{"compound": "α-cristobalite SiO2(101) slab terminated with Cl at an areal density of 4.9 nm⁻²", "system": "etch step (*O)3SiCl + HF(g) → (*O)2SiClF + *OH (HF breaking the Si-O back bond), 1.63 nm² cell", "method": "RPBE//r2SCAN+rVV10", "remark": "not checked against measurements", "energy of adsorption before reaction (negative = favourable) [eV]": 0.13, "ΔE_rxn from isolated reactants to product [eV]": 1.18, "reaction energy from separated reactants to product at the most favorable site found [eV]": 0.08}
{"compound": "amorphous InGaZnO4 with 6.9 OH per nm²", "system": "surface O atom (bonded to Ga, and to Ti of the adsorbate; 0.3 Å below the adsorbate-free surface's top heavy atom; one of 2 alike) beside the adsorbed product of the step O-H* + O-Ti(OiPr)3* → (O)2Ti(OiPr)2* + iPrOH (earlier: Ti(OiPr)4 binds at O-H and loses OiPr as iPrOH), coverage 0.86 per nm²", "method": "r2SCAN on r2SCAN+rVV10 geometries", "remark": "one small patch, and a learned potential made the glass; the surface is metastable, as it has a lower form; the product may have lower forms", "Bader atomic charge q(O) in the electronic ground state [e]": -1.19, "q_Bader(O) with the core hole (hole charge included) [e]": -0.72}
{"compound": "reaction Ru(CH2CHCHCH2)(PhEt)* + O* → Ru(CH2CHCHCH)(PhEt)* + OH* on Ru(0001)", "system": "PhEt: ethylbenzene", "method": "harmonic transition-state theory on RPBE//rev-vdW-DF2", "remark": "a bond is so stretched that an adsorbate may be little more than its pieces; the barrier may be far too high, as the path may not begin at the reactant's lowest pose", "log10 of the forward rate coefficient in s⁻¹ per surface site at 200 °C, for unit coverages of the reactants": -9.2, "log10 of the forward rate coefficient in s⁻¹ per surface site at 300 °C, for unit coverages of the reactants": -5.6, "log10 of the forward rate coefficient in s⁻¹ per surface site at 400 °C, for unit coverages of the reactants": -3.0}
{"compound": "wurtzite AlN", "space_group": "P63mc", "system": "Zr on Al's site, charge -1, 2 unpaired electrons", "method": "HSE06", "remark": "from a small supercell, whose images affect the defect strongly", "on-site force constant of Zr along the softest direction [eV/Å²]": 12.7, "on-site IFC of Zr (intermediate axis) [eV/Å²]": 25.3, "Zr self-force constant along the stiffest principal axis [eV/Å²]": 25.3}